Relaxed structures from a DFT study of interstitial Na at the threading edge (a-type) dislocation in AlN (P63mc)

They can include metastable forms and reference structures, such as a clean host or a free molecule. Learned potentials proposed many of the starting structures, and made any amorphous part.

The defect in the dipole's cell (Al340N340Na, charge -1), relaxed in r2SCAN:
681
Lattice="26.4386 0 -0.0002 1.6211 26.9622 -0.0001 0 0 9.9566" pbc="T T T"
Al 20.827 19.222 0.076
Al 19.965 21.732 0.147
N 8.99 9.05 1.822
N 22.213 16.19 1.824
N 23.599 18.952 1.826
N 26.398 19.303 1.85
N 22.183 0.124 1.896
N 18.909 0.17 1.902
N 25.499 0.252 1.893
N 2.386 0.433 1.893
N 15.567 0.377 1.9
N 5.696 0.604 1.896
N 12.254 0.573 1.9
N 8.975 0.672 1.899
N 20.566 2.801 1.895
N 23.798 2.812 1.894
N 0.639 2.93 1.894
N 17.32 2.886 1.899
N 3.957 3.105 1.896
N 14.01 3.077 1.9
N 7.313 3.31 1.9
N 10.658 3.299 1.902
N 19.008 5.503 1.894
N 22.184 5.464 1.891
N 25.37 5.507 1.892
N 2.16 5.638 1.897
N 15.803 5.624 1.901
N 12.517 5.849 1.909
N 5.459 5.858 1.905
N 8.982 6.242 1.934
N 20.661 8.174 1.885
N 23.723 8.169 1.883
N 17.621 8.271 1.886
N 26.777 8.259 1.883
N 3.341 8.448 1.88
N 14.634 8.454 1.884
N 6.217 8.739 1.856
N 11.762 8.737 1.859
N 19.217 10.944 1.878
N 22.197 10.869 1.875
N 25.184 10.92 1.874
N 1.693 11.099 1.876
N 16.281 11.13 1.881
N 4.596 11.354 1.872
N 13.379 11.363 1.874
N 7.492 11.604 1.858
N 10.486 11.605 1.859
N 20.724 13.6 1.868
N 23.682 13.571 1.861
N 17.816 13.812 1.88
N 26.606 13.75 1.87
N 3.07 14.003 1.874
N 14.903 14.027 1.878
N 5.995 14.216 1.87
N 11.979 14.224 1.873
N 8.988 14.291 1.87
N 25.105 16.375 1.858
N 19.345 16.49 1.879
N 1.551 16.661 1.87
N 16.423 16.702 1.878
N 4.489 16.86 1.873
N 13.481 16.877 1.878
N 7.479 16.964 1.875
N 10.491 16.969 1.877
N 18.028 19.363 1.865
N 2.91 19.498 1.87
N 15.051 19.529 1.883
N 5.929 19.619 1.877
N 12.029 19.636 1.883
N 8.979 19.667 1.881
N 24.181 21.788 1.898
N 16.802 22.129 1.898
N 27.48 22.056 1.889
N 4.233 22.217 1.883
N 7.393 22.312 1.886
N 10.537 22.33 1.888
N 13.67 22.268 1.892
N 22.151 24.371 1.899
N 25.557 24.521 1.89
N 2.457 24.732 1.887
N 18.718 24.659 1.895
N 15.425 24.834 1.899
N 5.731 24.891 1.889
N 8.966 24.976 1.893
N 12.184 24.957 1.895
N 20.995 19.163 1.969
N 19.908 21.977 1.977
Al 22.214 17.908 2.439
Al 25.944 21.049 2.442
Al 22.179 1.936 2.471
Al 18.931 1.978 2.474
Al 25.459 2.047 2.473
Al 2.331 2.22 2.474
Al 15.627 2.165 2.477
Al 5.665 2.403 2.475
Al 12.302 2.372 2.478
Al 8.984 2.482 2.477
Al 20.587 4.599 2.477
Al 23.782 4.611 2.476
Al 0.572 4.72 2.478
Al 17.382 4.685 2.479
Al 3.849 4.888 2.481
Al 14.121 4.864 2.483
Al 7.213 5.097 2.5
Al 10.771 5.085 2.504
Al 19.109 7.3 2.482
Al 22.19 7.26 2.48
Al 25.278 7.303 2.48
Al 1.91 7.426 2.483
Al 16.058 7.419 2.485
Al 4.911 7.618 2.486
Al 13.068 7.614 2.488
Al 7.735 7.922 2.492
Al 10.244 7.921 2.494
Al 20.686 9.967 2.48
Al 23.703 9.96 2.478
Al 17.695 10.069 2.482
Al 26.708 10.053 2.479
Al 3.228 10.243 2.479
Al 14.751 10.256 2.481
Al 6.128 10.511 2.475
Al 11.852 10.513 2.477
Al 8.99 10.746 2.475
Al 19.217 12.733 2.478
Al 22.195 12.651 2.474
Al 25.185 12.701 2.474
Al 1.687 12.892 2.475
Al 16.297 12.934 2.479
Al 4.595 13.14 2.475
Al 13.385 13.153 2.478
Al 7.509 13.353 2.479
Al 10.47 13.355 2.48
Al 23.692 15.334 2.465
Al 20.71 15.374 2.472
Al 26.619 15.536 2.469
Al 17.824 15.621 2.473
Al 3.076 15.796 2.473
Al 14.907 15.824 2.477
Al 6.01 15.99 2.477
Al 11.967 15.999 2.48
Al 8.988 16.06 2.479
Al 25.08 18.151 2.453
Al 19.441 18.319 2.462
Al 1.489 18.458 2.465
Al 16.503 18.503 2.472
Al 4.45 18.644 2.472
Al 7.466 18.744 2.476
Al 13.518 18.663 2.478
Al 10.5 18.75 2.478
Al 22.748 20.491 2.463
Al 18.35 21.139 2.459
Al 2.69 21.273 2.461
Al 15.208 21.315 2.471
Al 5.84 21.401 2.469
Al 12.092 21.422 2.476
Al 8.972 21.451 2.474
Al 23.898 23.59 2.453
Al 20.331 23.662 2.452
Al 27.283 23.833 2.46
Al 17.032 23.904 2.463
Al 4.132 24 2.466
Al 7.367 24.099 2.471
Al 10.571 24.119 2.474
Al 13.778 24.054 2.473
Al 22.156 26.21 2.464
Al 25.486 26.323 2.465
Al 18.81 26.428 2.465
Al 2.383 26.516 2.468
Al 15.495 26.623 2.474
Al 5.695 26.681 2.47
Al 8.969 26.772 2.473
Al 12.218 26.753 2.474
N 7.703 7.833 4.344
N 10.275 7.83 4.346
N 8.99 10.716 4.331
N 23.706 15.303 4.344
N 22.224 17.849 4.298
N 25.083 18.131 4.325
N 19.365 18.227 4.338
N 22.843 20.61 4.342
N 25.971 21.062 4.349
N 18.928 2.006 4.388
N 22.183 1.961 4.385
N 25.463 2.077 4.381
N 15.623 2.199 4.388
N 2.334 2.252 4.383
N 5.669 2.43 4.389
N 12.295 2.401 4.393
N 8.983 2.506 4.391
N 20.589 4.613 4.382
N 23.784 4.627 4.38
N 0.57 4.74 4.381
N 17.385 4.701 4.385
N 3.845 4.912 4.385
N 14.123 4.886 4.39
N 7.226 5.129 4.394
N 10.75 5.12 4.397
N 19.114 7.296 4.374
N 22.191 7.259 4.373
N 25.275 7.302 4.372
N 1.897 7.42 4.37
N 16.071 7.408 4.373
N 4.88 7.595 4.363
N 13.098 7.588 4.367
N 23.706 9.948 4.367
N 17.687 10.049 4.37
N 20.684 9.953 4.368
N 26.716 10.038 4.366
N 3.235 10.223 4.365
N 14.744 10.232 4.369
N 6.132 10.483 4.355
N 11.847 10.482 4.358
N 22.196 12.63 4.36
N 19.202 12.705 4.364
N 25.199 12.68 4.358
N 1.705 12.87 4.362
N 16.276 12.903 4.368
N 4.611 13.118 4.362
N 13.367 13.127 4.366
N 7.517 13.332 4.353
N 10.461 13.333 4.354
N 20.696 15.335 4.355
N 26.636 15.514 4.352
N 17.792 15.575 4.362
N 3.091 15.775 4.362
N 14.885 15.798 4.368
N 6.019 15.973 4.361
N 8.986 16.046 4.362
N 11.953 15.981 4.364
N 1.493 18.439 4.359
N 16.478 18.477 4.369
N 4.454 18.633 4.364
N 13.505 18.65 4.371
N 7.466 18.738 4.367
N 10.494 18.743 4.37
N 18.309 21.108 4.366
N 2.696 21.278 4.365
N 15.201 21.312 4.377
N 5.84 21.407 4.372
N 12.089 21.424 4.378
N 8.97 21.455 4.375
N 23.915 23.634 4.38
N 20.361 23.753 4.381
N 17.03 23.93 4.389
N 27.286 23.862 4.374
N 4.133 24.021 4.377
N 7.368 24.116 4.379
N 10.57 24.133 4.382
N 13.775 24.07 4.385
N 22.159 26.247 4.392
N 25.494 26.362 4.38
N 18.807 26.475 4.384
N 2.388 26.55 4.379
N 5.698 26.709 4.382
N 15.49 26.654 4.389
N 8.969 26.794 4.385
N 12.215 26.776 4.387
Al 5.446 5.867 4.941
Al 12.532 5.856 4.943
Al 8.987 6.297 4.862
Al 8.99 8.991 4.944
Al 25.102 16.365 4.945
Al 23.535 18.956 4.893
Al 26.369 19.289 4.947
Al 24.215 21.803 4.869
Al 27.484 22.068 4.925
Al 22.182 0.148 4.956
Al 18.902 0.193 4.96
Al 25.499 0.282 4.957
Al 15.568 0.402 4.967
Al 2.386 0.463 4.96
Al 5.699 0.626 4.961
Al 12.257 0.591 4.964
Al 8.978 0.688 4.962
Al 20.565 2.817 4.962
Al 23.799 2.833 4.96
Al 17.318 2.906 4.963
Al 0.638 2.956 4.96
Al 3.956 3.132 4.959
Al 14.012 3.099 4.963
Al 7.315 3.334 4.955
Al 10.66 3.322 4.956
Al 19.013 5.51 4.963
Al 22.184 5.473 4.963
Al 25.366 5.519 4.961
Al 15.814 5.633 4.96
Al 2.15 5.651 4.957
Al 20.662 8.171 4.967
Al 23.722 8.168 4.966
Al 17.624 8.263 4.968
Al 26.774 8.255 4.965
Al 3.335 8.435 4.965
Al 14.641 8.438 4.968
Al 6.221 8.705 4.957
Al 11.758 8.702 4.959
Al 19.21 10.931 4.97
Al 22.195 10.861 4.968
Al 25.188 10.909 4.967
Al 1.702 11.084 4.965
Al 16.271 11.111 4.968
Al 4.608 11.332 4.964
Al 13.368 11.34 4.966
Al 7.504 11.576 4.963
Al 10.476 11.577 4.964
Al 20.714 13.583 4.969
Al 23.686 13.557 4.966
Al 26.616 13.735 4.961
Al 17.799 13.788 4.966
Al 3.085 13.982 4.962
Al 14.889 14.006 4.967
Al 6.01 14.197 4.965
Al 11.967 14.205 4.967
Al 8.989 14.276 4.965
Al 22.209 16.173 4.983
Al 19.318 16.44 4.967
Al 1.556 16.641 4.957
Al 16.414 16.681 4.968
Al 4.497 16.844 4.964
Al 13.474 16.861 4.969
Al 7.484 16.954 4.966
Al 10.489 16.959 4.968
Al 20.93 18.918 4.981
Al 18.033 19.33 4.986
Al 2.901 19.488 4.96
Al 15.056 19.516 4.971
Al 5.927 19.614 4.965
Al 12.032 19.63 4.97
Al 8.981 19.663 4.968
Al 16.811 22.128 4.971
Al 19.791 22.074 4.967
Al 4.232 22.227 4.956
Al 7.395 22.319 4.963
Al 10.543 22.334 4.966
Al 13.683 22.269 4.969
Al 22.148 24.402 4.96
Al 25.554 24.556 4.952
Al 18.717 24.693 4.98
Al 2.455 24.76 4.956
Al 15.432 24.849 4.967
Al 5.732 24.911 4.961
Al 8.969 24.99 4.963
Al 12.19 24.969 4.965
N 23.626 18.88 6.748
N 19.763 22.057 6.746
N 6.217 8.739 6.835
N 11.761 8.737 6.837
N 8.99 9.05 6.8
N 4.596 11.354 6.85
N 7.492 11.604 6.837
N 10.485 11.605 6.838
N 20.724 13.602 6.846
N 23.679 13.576 6.843
N 26.609 13.742 6.846
N 5.995 14.216 6.848
N 8.987 14.291 6.848
N 22.211 16.224 6.843
N 25.118 16.349 6.822
N 19.31 16.451 6.848
N 1.551 16.661 6.849
N 20.861 19.008 6.759
N 26.406 19.317 6.847
N 2.921 19.503 6.848
N 24.463 21.874 6.771
N 27.587 22.096 6.827
N 22.185 0.123 6.876
N 18.908 0.165 6.879
N 25.507 0.262 6.87
N 2.391 0.44 6.87
N 15.564 0.384 6.88
N 5.698 0.607 6.874
N 12.253 0.575 6.878
N 8.975 0.674 6.877
N 20.566 2.8 6.873
N 23.798 2.813 6.873
N 0.641 2.933 6.872
N 17.32 2.885 6.878
N 3.959 3.108 6.874
N 14.009 3.079 6.879
N 7.314 3.311 6.878
N 10.658 3.3 6.88
N 19.009 5.502 6.873
N 22.184 5.464 6.87
N 25.37 5.507 6.871
N 2.161 5.639 6.875
N 15.804 5.624 6.879
N 12.516 5.85 6.887
N 5.46 5.859 6.883
N 8.982 6.242 6.912
N 20.661 8.174 6.863
N 23.723 8.169 6.862
N 17.621 8.27 6.865
N 26.777 8.259 6.862
N 3.342 8.448 6.858
N 14.633 8.452 6.862
N 19.217 10.944 6.857
N 22.197 10.87 6.854
N 25.183 10.92 6.853
N 1.694 11.096 6.854
N 16.278 11.125 6.859
N 13.378 11.361 6.853
N 17.807 13.8 6.855
N 3.069 14.002 6.852
N 14.9 14.024 6.857
N 11.977 14.224 6.851
N 16.414 16.697 6.857
N 4.49 16.86 6.851
N 13.476 16.876 6.856
N 7.479 16.964 6.853
N 10.489 16.969 6.855
N 17.994 19.36 6.86
N 15.035 19.531 6.858
N 5.933 19.62 6.855
N 12.023 19.637 6.86
N 8.979 19.667 6.858
N 16.764 22.14 6.857
N 4.262 22.226 6.855
N 7.401 22.314 6.862
N 10.536 22.332 6.865
N 13.661 22.271 6.865
N 22.166 24.346 6.887
N 25.589 24.552 6.868
N 18.695 24.683 6.886
N 2.475 24.75 6.862
N 15.416 24.841 6.873
N 5.738 24.897 6.866
N 8.967 24.978 6.87
N 12.181 24.96 6.872
Al 26.627 15.52 7.448
Al 25.115 18.092 7.434
Al 1.508 18.455 7.447
Al 26.167 21.109 7.435
Al 18.279 21.154 7.443
Al 2.747 21.283 7.44
Al 5.855 21.403 7.447
Al 23.971 23.611 7.434
Al 27.317 23.859 7.435
Al 4.144 24.007 7.443
Al 7.371 24.101 7.448
Al 22.159 26.202 7.447
Al 25.499 26.341 7.445
Al 2.392 26.529 7.447
Al 5.698 26.685 7.448
Al 22.178 1.936 7.451
Al 18.932 1.976 7.453
Al 25.462 2.054 7.451
Al 2.334 2.225 7.453
Al 15.626 2.169 7.458
Al 5.666 2.405 7.454
Al 12.301 2.373 7.457
Al 8.984 2.483 7.455
Al 20.587 4.599 7.456
Al 23.782 4.612 7.455
Al 0.573 4.722 7.456
Al 17.383 4.684 7.458
Al 3.85 4.89 7.459
Al 14.121 4.865 7.462
Al 7.214 5.098 7.478
Al 10.77 5.085 7.482
Al 19.109 7.3 7.46
Al 22.189 7.26 7.458
Al 25.278 7.303 7.459
Al 1.91 7.427 7.462
Al 16.058 7.418 7.464
Al 4.911 7.619 7.464
Al 13.067 7.613 7.466
Al 7.734 7.923 7.471
Al 10.244 7.921 7.472
Al 20.686 9.967 7.459
Al 23.702 9.96 7.457
Al 17.694 10.068 7.46
Al 26.708 10.053 7.458
Al 3.228 10.242 7.457
Al 14.75 10.254 7.459
Al 6.128 10.511 7.454
Al 11.851 10.512 7.455
Al 8.99 10.746 7.453
Al 19.216 12.733 7.457
Al 22.193 12.652 7.454
Al 25.183 12.703 7.453
Al 1.689 12.888 7.453
Al 16.292 12.926 7.458
Al 4.595 13.14 7.454
Al 13.383 13.151 7.457
Al 7.509 13.353 7.457
Al 10.469 13.355 7.458
Al 23.688 15.343 7.451
Al 20.701 15.379 7.454
Al 17.803 15.598 7.461
Al 3.078 15.795 7.451
Al 14.898 15.821 7.458
Al 6.011 15.989 7.456
Al 11.964 15.998 7.459
Al 8.987 16.06 7.458
Al 22.166 17.986 7.451
Al 19.376 18.261 7.465
Al 16.472 18.497 7.461
Al 4.458 18.643 7.451
Al 7.468 18.744 7.454
Al 10.497 18.75 7.457
Al 13.508 18.663 7.458
Al 23.64 20.476 7.514
Al 15.187 21.316 7.457
Al 12.087 21.422 7.454
Al 8.974 21.452 7.452
Al 20.284 23.675 7.45
Al 17.007 23.91 7.451
Al 10.57 24.12 7.451
Al 13.772 24.055 7.452
Al 18.804 26.442 7.466
Al 15.491 26.627 7.454
Al 8.969 26.774 7.451
Al 12.217 26.755 7.453
Na 21.214 20.941 7.849
N 23.22 20.609 9.211
N 1.897 7.421 9.348
N 4.88 7.595 9.342
N 13.099 7.586 9.345
N 7.703 7.833 9.322
N 10.275 7.829 9.324
N 17.688 10.049 9.348
N 20.685 9.954 9.347
N 23.705 9.951 9.345
N 26.713 10.041 9.345
N 3.234 10.223 9.344
N 14.744 10.23 9.348
N 6.132 10.483 9.333
N 11.847 10.481 9.336
N 8.99 10.716 9.309
N 22.194 12.637 9.339
N 19.204 12.709 9.343
N 25.192 12.691 9.338
N 1.704 12.87 9.341
N 16.276 12.9 9.348
N 4.61 13.117 9.34
N 13.367 13.126 9.344
N 7.517 13.332 9.331
N 10.461 13.333 9.333
N 20.689 15.347 9.329
N 23.689 15.337 9.325
N 26.634 15.511 9.333
N 17.788 15.568 9.349
N 3.091 15.773 9.34
N 14.882 15.796 9.347
N 6.019 15.973 9.34
N 8.986 16.046 9.34
N 11.952 15.98 9.343
N 22.13 17.983 9.319
N 25.081 18.117 9.305
N 1.501 18.435 9.333
N 16.453 18.473 9.348
N 4.457 18.632 9.342
N 7.467 18.737 9.346
N 10.491 18.742 9.348
N 18.226 21.142 9.344
N 26.07 21.09 9.345
N 2.721 21.283 9.35
N 18.927 1.996 9.366
N 22.18 1.957 9.363
N 25.464 2.08 9.36
N 15.628 2.187 9.369
N 2.335 2.254 9.362
N 5.669 2.432 9.368
N 12.296 2.401 9.372
N 8.983 2.506 9.37
N 20.588 4.611 9.36
N 23.783 4.626 9.359
N 0.57 4.741 9.359
N 17.385 4.698 9.363
N 3.845 4.913 9.364
N 14.125 4.882 9.368
N 7.226 5.129 9.372
N 10.75 5.119 9.375
N 19.114 7.295 9.353
N 22.191 7.259 9.352
N 25.274 7.303 9.35
N 16.072 7.407 9.352
N 19.344 18.213 9.352
N 13.496 18.65 9.35
N 15.173 21.319 9.361
N 5.847 21.407 9.352
N 12.08 21.425 9.357
N 8.97 21.456 9.354
N 20.372 23.625 9.372
N 23.954 23.629 9.357
N 17.01 23.934 9.367
N 27.306 23.867 9.353
N 4.14 24.023 9.356
N 7.369 24.117 9.358
N 10.568 24.134 9.36
N 13.769 24.074 9.364
N 22.156 26.228 9.368
N 18.817 26.437 9.375
N 25.499 26.368 9.361
N 2.392 26.556 9.359
N 5.699 26.711 9.361
N 15.488 26.654 9.368
N 8.969 26.796 9.363
N 12.213 26.778 9.366
Al 8.987 6.297 9.841
Al 22.179 0.141 9.934
Al 18.901 0.178 9.939
Al 25.502 0.285 9.937
Al 15.576 0.382 9.945
Al 2.388 0.465 9.94
Al 5.699 0.628 9.94
Al 12.257 0.591 9.943
Al 8.977 0.69 9.94
Al 20.563 2.812 9.94
Al 23.798 2.831 9.938
Al 17.319 2.901 9.941
Al 0.639 2.957 9.939
Al 3.956 3.133 9.938
Al 14.015 3.094 9.941
Al 7.315 3.335 9.933
Al 10.66 3.322 9.935
Al 19.013 5.509 9.941
Al 22.183 5.472 9.941
Al 25.365 5.52 9.939
Al 15.815 5.631 9.938
Al 2.15 5.652 9.935
Al 5.446 5.867 9.919
Al 12.533 5.854 9.922
Al 20.662 8.173 9.945
Al 23.721 8.17 9.944
Al 17.625 8.264 9.946
Al 26.773 8.257 9.943
Al 3.335 8.435 9.944
Al 14.641 8.437 9.947
Al 6.221 8.705 9.936
Al 11.759 8.701 9.938
Al 8.99 8.991 9.923
Al 19.211 10.934 9.947
Al 22.195 10.866 9.946
Al 25.185 10.916 9.944
Al 1.701 11.084 9.944
Al 16.271 11.11 9.947
Al 4.608 11.332 9.942
Al 13.368 11.34 9.945
Al 7.504 11.576 9.941
Al 10.476 11.577 9.942
Al 20.716 13.597 9.946
Al 23.676 13.58 9.942
Al 26.615 13.735 9.942
Al 17.799 13.788 9.947
Al 3.084 13.982 9.941
Al 14.89 14.006 9.946
Al 6.009 14.197 9.943
Al 11.967 14.205 9.946
Al 8.989 14.276 9.943
Al 22.182 16.249 9.92
Al 25.103 16.364 9.94
Al 19.317 16.458 9.947
Al 1.557 16.64 9.937
Al 16.414 16.683 9.945
Al 4.497 16.843 9.943
Al 13.474 16.862 9.948
Al 7.483 16.953 9.945
Al 10.489 16.959 9.947
Al 23.543 18.953 9.929
Al 26.378 19.288 9.925
Al 18.015 19.352 9.931
Al 2.905 19.488 9.941
Al 5.928 19.614 9.945
Al 12.027 19.631 9.949
Al 8.979 19.663 9.947
Al 4.245 22.23 9.943
Al 7.397 22.32 9.944
Al 10.539 22.336 9.946
Al 13.671 22.273 9.95
Al 22.131 24.367 9.925
Al 18.749 24.605 9.945
Al 25.567 24.564 9.931
Al 2.462 24.766 9.937
Al 15.431 24.85 9.947
Al 5.735 24.914 9.94
Al 8.969 24.992 9.942
Al 12.187 24.971 9.944
Al 15.046 19.522 9.951
Al 24.315 21.835 9.954
Al 16.798 22.136 9.955
Al 27.528 22.082 9.951
